First-principles data

r2SCAN run on glassy Ge₂₉As₂₅Se₄₆ (at.%) (remark: a learned potential made the glass) finished: εs = 11.9